MnBi2SnO6 (manganese bismuth tin oxide) in Cm, no. 8 by LDA -> net magnetic moment 0.5 μB/atom